[r2SCAN] TiMn2Ga5(100) (No. 139), 3.8 Å thick film (remark: doubtful): E_vac − EF = 4.38 eV
[SOGGA] Co5NiGa6(010) (No. 65), 12.0 Å thick film: total magnetic moment per atom = 0.00 μB per atom
[rVV10] SnPtO4 (No. 12), two-dimensional (2D) nanosheet, 2-layer stack (remark: doubtful): electron band mass = 1.72 m₀
[r2SCAN] Ta5Ga2Si (No. 69), neutral Ga_Si, periodic cell with 32 atoms: density of states within about 0.4 eV of the Fermi energy = 0.411 states/eV per atom
[HSEsol] AgCrO3F (No. 12), two-dimensional (2D) nanosheet, 1L: electron affinity χ = 4.99 eV
[HSE06] LaTl5S4 (P-1): calculated largest gap near EF = 1.294 eV, calculated E_gap (HOMO-LUMO) = 1.294 eV
[HSE06] Rb2LiCoCl6(11-20) (No. 164), 13.7 Å thick film: mean nearest-neighbour (NN) spacing = 2.485 Å, film thickness t from the outermost nuclear positions = 13.45 Å, minimum distance between any two atoms = 2.235 Å
[PBEsol] CdZn3Se4 (Pmm2), Li substituting for Zn (site 2 of 2), 1 in 12 (remark: doubtful): substitution energy = 0.08 eV
[HSE06] Sc6ZnCd4Si (No. 38): calculated electronic band gap = 0.00 eV
[PBEsol] MnGaGe (No. 129), Au_Ga, 1-in-8 replacement: density of states within about 0.4 eV of the Fermi energy = 0.538 states/eV per atom, electron spin polarization in an energy window around EF = -27.44 %, net spin magnetic moment per cell = 14.79 μ_B, maximum local spin moment = 1.963 μ_B
[BEEF-vdW] ordered Hf0.75Ti0.25Se2 (No. 166) (remark: doubtful: it includes the strain energy of another functional's geometry): formation energy = -1.24 eV per atom
[PBEsol] TaAsTe(100) (No. 71), 3.6 Å thick film: density of states within about 0.2 eV of the Fermi energy = 0.797 states/eV per atom
[r2SCAN] palladium diphosphide (PdP2) (No. 205): a = 5.737 Å
[r2SCAN] CaF2-type cobalt disilicide, Ti_Co, 1-in-8 replacement: mean dopant–neighbour distance over the 8 closest atoms = 2.533 Å, relative variation of the volume per atom = 3.730 %
[r2SCAN] Y2ScAlO6 (No. 14): formation energy = -3.74 eV per atom
[MS-PBEl] OsTe2 (Pnnm), (100) surface, 5.3 Å film: E_vac − EF = 4.60 eV
[r2SCAN] TiAgF6 (No. 2), neutral Ag_i, periodic cell with 32 atoms: net spin magnetic moment per cell = 3 μ_B, maximum local spin moment = 0.585 μ_B
[PBEsol+DMFT] FeCo3Ni2 (P3m1): calculated electronic band gap = 0.00 eV
[PBEsol] La2Pt3NiSi4 (No. 21): density of states within about 0.4 eV of the Fermi energy = 0.548 states/eV per atom
[r2SCAN] Fe3PtPd2(110) (No. 47), 8.7 Å thick film: density of states within about 0.2 eV of the Fermi energy = 0.691 states/eV per atom, electron spin polarization in an energy window around EF = -58.16 %, maximum local spin moment = 3.313 μ_B
[EAM (force field)] FePt3Ni3 (R3m): Hill shear modulus = 55.69 GPa, Young's modulus (Voigt–Reuss–Hill average) = 151.8 GPa, elastic stiffness coefficient c11 = 280.7 GPa, elastic stiffness coefficient c12 = 154.4 GPa, elastic stiffness coefficient c13 = 127.2 GPa, elastic stiffness coefficient c33 = 279.2 GPa
[LDA] HfCo2B2(100) (No. 139), 3.4 Å thick film: E_vac − EF = 4.51 eV
[HSE06] Sc3Ir2Zn (P4/mmm) (remark: doubtful): density of states within about 0.2 eV of the Fermi energy = 0.235 states/eV per atom
[GW (G0W0@r2SCAN)] ordered Zr0.75Ti0.25O2 (No. 42), Hf_Zr (4-fold site), 1-in-6 replacement: calculated largest gap near EF = 5.323 eV, calculated E_gap (HOMO-LUMO) = 5.323 eV